Computed values

| formula | symmetry | theory | sizes of the largest moments within atomic spheres (Mn) [μB] | sizes of the largest moments within atomic spheres (Ni) [μB] |
|---|---|---|---|---|
| Li4Ni3Mn(PO4)4 | Pm | HSE06 | 4.22 | 1.74 |